DFT results

r²SCAN predicts that a Lu_Hf-Li_i pair in monoclinic HfO2 has a binding energy of the complex (Lu_Hf′ + Li_i• -> (Lu_Hf–Li_i)×, energy released on pairing) of 0.29 eV.